Calculated properties

Formula	Symmetry	System	Functional	Result
cubic Y2O3	Ia-3	F on O's site next to Si on Y's site, charge 0, on the Y site with 6 O at 2.25 to 2.33 Å	r2SCAN	Bader charge of Y (one atom 3.4 Å from the defect's centre) 2.21 e; Bader charge of Y (mean over 2 atoms 3.7 Å from the defect's centre) 2.21 e; Bader charge of O (mean over 2 atoms 3.8 Å from the defect's centre) -1.46 e; Bader charge of Y (one atom 3.9 Å from the defect's centre) 2.21 e; Bader charge of O (one atom 4.1 Å from the defect's centre) -1.47 e; Bader charge of Y (one atom 4.2 Å from the defect's centre) 2.17 e
sapphire (Al<sub>2</sub>O<sub>3</sub>)	-	complex of Y substituting for Al and Ge substituting for Al, charge +1, atom: Y with 9 O at 2.05 to 2.99 Å, part of the defect	r2SCAN	Bader charge of Y (ground state) 2.18 e
hexagonal La<sub>2</sub>O<sub>3</sub>	-	complex of a native O interstitial and Y substituting for La, charge -2, on the O site with 4 La at 2.37 to 2.45 Å, atom: Y with 5 O at 2.21 to 2.33 Å, part of the defect	r2SCAN	Bader charge of Y (ground state) 2.17 e
RhSi	Pnma	Y substituting for Si	r2SCAN	Bader charge of Y 1.62 e; magnetic moment of Y 0 μB; relaxation volume 14.7 Å³; shortest Y-Rh distance 2.62 Å; shortest Y-Si distance 2.89 Å